DFT results

| Crystal | Space group | System | Functional | DOS within ~0.2 eV of E_F [states/eV per atom] |
|---|---|---|---|---|
| Fe3AlSi2 | P4/mmm | - | DFT-HSE06 | 0.190 |
| Ba2MgAu6Al | - | (11-20) surface slab, approximately 10 Å thick, indexed in the ordered unit cell, with Ag on the outermost Au sites | DFT-HSE06 | 0.386 |